Simulation summary

Ni replacing Al at the coincidence heterointerface of RuAl(110) and the Ti-terminated (111) face of TiN, most stable site, one solute atom per 1.64 nm², matched at 13:21 surface cells, rotated by 11.3°, TiN strained by 1.7% and -1.2% by r2SCAN (remark: an idealized interface, with no sites tried inside the TiN) → shortest Ni–Ti interatomic distance involving the solute 2.40 Å, shortest Ni–Ru interatomic distance involving the solute 2.49 Å, shortest Ni–Al interatomic distance involving the solute 2.86 Å, Bader charge of the Ni solute -0.28 e, Voronoi cell volume of the Ni solute 13.8 Å^3